First-principles data

* Cd2Ge2PSb3 [#5]: PBEsol energy of formation 0.04 eV/atom
* SrZn2F6 [P-31m]: PBEsol energy of formation -2.85 eV/atom
* In3P2As [#6]: PET-OMat-S (machine-learned potential) energy of formation -0.23 eV/atom
* Ir2Cu2Ag2Ni [#8]: BLYP (remark: doubtful: it includes the strain energy of another functional's geometry) energy of formation 0.36 eV/atom
* ZrHf7C3N5 [#156]: r2SCAN+rVV10 (remark: doubtful: it includes the strain energy of another functional's geometry) energy of formation -1.63 eV/atom
* InPt8 [#139]: PBEsol energy of formation -0.16 eV/atom
* copper divanadate (Cu2V2O7) [#43]: r2SCAN+D3(BJ) (remark: not the ground state) energy of formation -1.85 eV/atom
* Cu2Au8Mn [#12]: AM05 (remark: doubtful: it includes the strain energy of another functional's geometry) energy of formation -0.01 eV/atom
* V2SiN2S2 [#187]: r2SCAN energy of formation -0.99 eV/atom
* CuAcTeO6 [#149]: r2SCAN energy of formation -1.82 eV/atom
* HgCa2I4 [#166]: PET-OMat-S (machine-learned potential) (remark: doubtful: it includes the strain energy of another functional's geometry) energy of formation -1.49 eV/atom
* NbTa2TiC4 [#99]: PET-OMAD-S (machine-learned potential) energy of formation -0.77 eV/atom
* SnMnTl2Cl6 [#148]: BEEF-vdW (remark: not the ground state; doubtful: it includes the strain energy of another functional's geometry) energy of formation -1.20 eV/atom
* Rh4ZrSc5 [#123]: PET-OMat-S (machine-learned potential) energy of formation -0.79 eV/atom
* ZnBa2 [#139]: LDA (remark: doubtful: it includes the strain energy of another functional's geometry) energy of formation 0.08 eV/atom
* PtZrSe4 [#12], atomically thin sheet, 1 layer: LDA (remark: doubtful: it includes the strain energy of another functional's geometry) energy of formation -0.79 eV/atom